Computed values

Compound	Space group	Case	Functional	Remark	Result
CdAsP	C2	-	r²SCAN+rVV10	-	volume 23.4 Å³/atom
CuLa₂RbS₄	Cmcm	-	HSE06	-	theoretical band gap 2.06 eV
CoPrGe₃	I4mm	-	r2SCAN	-	phonon-limited resistivity at 300 K 28.6 μΩ cm
Dy₂GeI₂	R3̄m	-	HSE06	-	mean hole mass within the layers in HSE06 0.511 mₑ
Sb₅S₈	F4̄3m	-	r²SCAN+rVV10, with independent particles	-	film's extinction coefficient k at 193 nm 1.99; film's refractive index n at 193 nm 1.20
Ca3Si2P4	P21/c	-	r²SCAN+rVV10	-	lattice thermal conductivity in its best direction at 300 K by the Boltzmann equation in r2SCAN 7.78 W/(m K)
VSiO₃	C2/c	-	r²SCAN+U	without scattering by spins	lattice thermal conductivity along a at 300 K by the Boltzmann equation in r2SCAN+U 18.20 W/(m K); lattice thermal conductivity along b at 300 K by the Boltzmann equation in r2SCAN+U 16.81 W/(m K); lattice thermal conductivity along c at 300 K by the Boltzmann equation in r2SCAN+U 23.84 W/(m K); lattice thermal conductivity in its best direction at 300 K by the Boltzmann equation in r2SCAN+U 25.97 W/(m K); mean lattice thermal conductivity with one isotope of each element at 300 K by the Boltzmann equation in r2SCAN+U 20.05 W/(m K)
Y3PbC	Pm-3m	-	r2SCAN	-	shear modulus 64 GPa; Young's modulus 153 GPa
Al5As3Se3	Pmm2	-	a thermal average over PBEsol's bands (fitted to HSE06's)	-	electrons' conductivity mass on HSE06's bands 0.393 mₑ
Hf3CoGe3	C2/m	(001) surface, no spin	r2SCAN	-	surface energy 1.56 J/m2
Cu₂GeTe₂Se	Imm2	-	r2SCAN	-	energy of formation -0.16 eV/atom
TiGa₂O₅	Pnma	-	r2SCAN	-	electronic permittivity by r2SCAN 5.01
MgSnB₂O₆	R3̄	-	Boltzmann equation in r²SCAN	-	share of the lattice thermal conductivity that is tunnelling between modes at 300 K by the Boltzmann equation in r2SCAN 1.57 %; ratio of the best direction's lattice thermal conductivity to the worst's at 300 K by the Boltzmann equation in r2SCAN 1.45; lattice thermal conductivity in its worst direction at 300 K by the Boltzmann equation in r2SCAN 12.16 W/(m K); mean width of the phonons, as a share of their frequency, at 300 K by the Boltzmann equation in r2SCAN 0.78 %; mean lattice thermal conductivity in r2SCAN at 300 K 15.8 W/(m K)
NaTaN2	R-3m	-	HSE06	-	electronic permittivity 6.97; lowest optical vibration at Γ -57 cm⁻¹; highest vibration at Γ, with the longitudinal shift 689 cm⁻¹
BiIn₂Sb	I4̄2d	-	r²SCAN+rVV10	-	shear modulus 19 GPa; Young's modulus 51 GPa
Fe₂Ba₂OS₂F₂	I4/mmm	-	HSE06	-	theoretical band gap 3.18 eV